Ta2ScYO8 (space group P2) | HSEsol (remark: doubtful: it includes the strain energy of another functional's geometry) | YTaO4–ScTaO4 mixing energy (P2/c endmembers as reference) 21.63 meV atom⁻¹
LaBa2SbO6 (space group R-3), Mg-for-La substitution, sublattice concentration 1/4 | PBE (remark: doubtful: it includes the strain energy of another functional's geometry) | substitutional energy 4.51 eV
AlGaInAs3 (space group P3m1) | PET-OMat-S (machine-learned potential) | B0 57 GPa
GeSiO4 (space group Cmmm), (010) surface, 9.3 Å film | HSEsol | calculated minimum direct band gap 3.486 eV
3C-SiC (space group F-43m), (110) surface, 15.4 Å film, hydrogen-capped | PBEsol+D3 | ionisation energy 4.98 eV
(11-20)-oriented ScRbO2 surface (space group R-3m), 6.4 Å slab | LDA | calculated band gap 2.74 eV
(1 1 1)-oriented fcc scandium surface, 8.1 Å slab | LDA | γ_surf 1.50 J/m2
molybdic anhydride-II, two-dimensional crystal, layer count 2 | PBE | ionisation energy 8.45 eV; vs observed: MoO3 (Pnma): ionisation energy = 9.5 eV
copper germanium selenide (Cu2GeSe3) (space group Cc), (0 1 0) facet, 17.9 Å slab | PBE | γ_surf 0.33 J/m2
(1 0 0)-oriented rutile vanadium(IV) oxide surface (space group P4_2/mnm), 6.8 Å slab | vdW-DF2 (remark: doubtful: it includes the strain energy of another functional's geometry) | γ_surf 0.80 J/m2
layered hexagonal AlN (space group P63/mmc), (11-20) surface, 13.2 Å film | RPBE (remark: doubtful: it includes the strain energy of another functional's geometry) | γ_surf 1.72 J/m2
(1 1 0)-oriented AlNiRuTi surface (space group P4mm), 10.7 Å slab | SevenNet-l3i5 (machine-learned potential) | γ_surf 1.59 J/m2
Au2Na (space group Fd-3m), Cd-for-Na substitution, sublattice concentration 1/8 | optB86b-vdW | density of states N(E) averaged over approximately EF ± 0.4 eV 0.262 states/eV per atom
(11-20)-oriented PdTeSe surface (space group P3m1), 5.9 Å slab | r2SCAN | γ_surf 0.64 J/m2
BiSbSTe2 (space group R3m) | PBE+D3(BJ) | unit-cell parameter a 4.197 Å | unit-cell parameter c 29.06 Å | crystal density 6.944 g cm⁻³ | mean nearest-neighbour (NN) spacing 2.965 Å | average spacing between adjacent layers 9.688 Å
ScNbGa2Sb2 (space group Amm2), (010) surface, 3.9 Å film | PBE | calculated band gap 0.00 eV